Formula	Symmetry	Case	Theory	Energy measured from that of the Amm2 ordering with an unlike-pair fraction of 0% [meV/atom]
Ta2NbIr3Ga3	Amm2	Amm2 order with 67% unlike pairs	PET-OMat-S (machine-learned potential)	0.559
orthorhombic ordered Ti₃Te₀.₅S₀.₅	Amm2, no. 38	ordered, space group Amm2, 67% unlike pairs	DFT-PBEsol	6.907